Hf3TiFe8 (space group R3m), +0.75% biaxial strain in the (10-10) plane by PET-OMat-S (machine-learned potential) → strain energy per atom 1.057 meV per atom, ⟨σ_∥⟩ (tension positive) 1.671 GPa